Computed values

Calculations on a (0 0 1) slab of rubidium ozonide [P2₁/c] (3.7 Å film) with EV93 yield an ionization energy of 3.57 eV.

Calculations on the (010) surface of KBr2 [C2/m] (9.8 Å film) with vdW-DF-cx (remark: doubtful: it includes the strain energy of another functional's geometry) yield a surface energy of 0.20 J/m².

With PET-MAD-S 1.6 (machine-learned potential), we obtain for Mo substituting for Ti (6-fold site) in Ti3NiGe2Si2 [Pm] (1 in 12) a substitution energy of 0.83 eV.

Calculations on a neutral Ba-on-Si antisite in trigonal BaSi2 [P-3m1] (54-atom cell, Si-rich) with AM05 (remark: doubtful: it includes the strain energy of another functional's geometry) yield a formation energy of 4.03 eV.

Calculations on a Lu-for-Ta substitution in tantalum disilicide [P3₂12] (1 in 9) with mBEEF (remark: doubtful: it includes the strain energy of another functional's geometry) yield a substitution energy of 0.97 eV.

With DFT-r2SCAN, we obtain for the neutral Ca vacancy in Ca₂LaAlN [P4/mmm] (30-atom cell) a mean outward shift of the defect site's first shell of neighbours of 0.136 Å and a largest shift of a host atom of 0.352 Å.

Calculations on a (0 1 0) slab of Y₂NiGe₆ [Amm2] (5.9 Å film) with DFT (LDA) yield a density of states within about 0.2 eV of the Fermi level of 0.557 states/eV per atom.

With DFT-PBEsol, we obtain for a (110)-oriented film of Ca₂PdAu (about 10 Å thick, with Mg for the outermost Ca) a mean distance to the nearest neighbour of 2.751 Å, a height between the outermost atoms of 7.129 Å and a distance from a replaced site to the nearest atom of the rest of the film of 2.653 Å.

Calculations on rock salt cadmium oxide with HSEsol yield a density of states within about 0.4 eV of the Fermi level of 0.009 states/eV per atom.

Calculations on a (101̄0) slab of AuAg₅ [P6̄2m] (8.6 Å film) with DFT-HSE06 (remark: doubtful) yield a work function of 4.06 eV.

Calculations on Ba₃Ag₃AuIn₂ [Cm] with DFT-r2SCAN yield a volume of 30.3 Å³ per atom.

Calculations on Hg substituting for Al in CrAlF6 [R-3] (1 in 4) with DFT-HSE06 yield a theoretical widest gap near the Fermi level of 4.103 eV, a theoretical gap between filled and empty levels of 0.000 eV, a net spin moment of the cell of 11 μB and a largest spin moment on one atom of 2.577 μB.

Calculations on a (100) film of Ti2MoAl3 (about 8 Å thick (on the ordered crystal's own axes), with Si for the outermost Al) with DFT (LDA) yield a work function of 4.02 eV.

Calculations on neutral antisite Ta on the Ru sublattice (next to 10 Ru and 2 Ta) in TaRu₅ [C2/c] (36-atom cell) with DFT-HSE06 yield a density of states within about 0.4 eV of the Fermi level of 0.745 states/eV per atom.

With DFT-r2SCAN, we obtain for ScFe₂CP [Cmcm] a lattice constant a of 3.486 Å, a lattice constant b of 10.19 Å and a lattice constant c of 6.472 Å.

Calculations on Ag substituting for Bi (next to 6 Cu) in AuCu5Sn4Bi2 [P3m1] (1 in 6) with DFT-HSE06 yield a density of states within about 0.4 eV of the Fermi level of 0.303 states/eV per atom.

Calculations on Al₄CS₄ [Cmc2₁] with DFT-r2SCAN yield a volume of 19.7 Å³ per atom.

With DFT-PBEsol, we obtain for a (1 0 0) slab of BaPdSiGe₂ [I4mm] (9.0 Å film) a work function of 3.72 eV.

With r2SCAN+D3(BJ), we obtain for KBaHgSb [F4̄3m] a hole mass (harmonic mean over directions) of 0.409 m_e.

Calculations on a Ru-for-Rh substitution in Rh₄GaAl₃ [P4/mmm] (1 in 16) with DFT-HSE06 yield a density of states within about 0.4 eV of the Fermi level of 0.170 states/eV per atom.

With SCAN+rVV10, we obtain for a sheet of NbSnS2Se2 [C2/m] (2 layers) a theoretical band gap of 0.00 eV.

With DFT-r2SCAN, we obtain for a (1 0 0) slab of SrGaAlSe₄ [P4/nbm] (15.3 Å film) an ionization energy of 6.34 eV.

With DFT-r2SCAN, we obtain for VCo₄Al₅ [P4/mmm] a density of states within about 0.4 eV of the Fermi level of 0.456 states/eV per atom.

With DFT-HSE06, we obtain for CaPdCuZn [R3m] (remark: doubtful: it includes the strain energy of another functional's geometry) a formation energy of -0.46 eV per atom.

Calculations on a (1 1 0) slab of Rb₂CaBr₄ [C2/m] (8.2 Å film) with HISS yield an ionization energy of 7.63 eV.

With DFT-PBEsol, we obtain for a Ga-for-Sn substitution (next to 3 S and 3 Te) in Pb₄Sn₂S₃Te₃ [P3m1] (1 in 6) (remark: doubtful: the moment doesn't fit the electron count, so bands are partly filled on this k-mesh) a theoretical gap between filled and empty levels of 0.000 eV.

With DFT-r2SCAN, we obtain for K2AcBiTe4 [P2/m] a shear modulus (Hill average) of 15.32 GPa, a Young's modulus (Hill average) of 38.41 GPa, a Poisson's ratio (Hill average) of 0.254, a longitudinal speed of sound in a polycrystal of 2.942 km/s, a transverse speed of sound in a polycrystal of 1.690 km/s and an elastic Debye temperature of 163.9 K.

With r2SCAN+D3(BJ)-ATM, we obtain for a Bi-for-Te substitution (site 2 of 3) in HgZn₅Se₃Te₃ [Cm] (1 in 9) (remark: doubtful) a substitution energy of 2.15 eV.

With DFT-HSE06, we obtain for a Mn-for-Ni substitution (site 1 of 2) in BaNi₄O₈ [R3̄m] (1 in 8) a net spin moment of the cell of 7 μB.

Calculations on a Hf-for-Ca substitution in CaRuPd₂Ga₄ [R3̄m] (1 in 4) with DFT-r2SCAN yield a lattice constant a of 4.214 Å, a lattice constant c of 26.05 Å, a mean distance from the doped site to its 6 nearest neighbours of 2.891 Å and a change in volume per atom of -3.752 %.

Calculations on TaVPd₁₀ [C2/m] with SevenNet-0 (machine-learned potential) yield a shear modulus (Hill average) of 43.68 GPa, a Young's modulus (Hill average) of 120.7 GPa, a highest zone-centre vibration of the computed cell of 203.1 cm⁻¹, an energy of mixing from VPd5 and TaPd5 in the Cmmm structure of -13.45 meV/atom, a Poisson's ratio (Hill average) of 0.382 and a longitudinal speed of sound in a polycrystal of 4.421 km/s.

Calculations on Mn₂Co₃Al [Cmmm] with DFT-PBEsol yield a longitudinal speed of sound in a polycrystal of 6.966 km/s, a transverse speed of sound in a polycrystal of 3.896 km/s and an elastic Debye temperature of 578.6 K.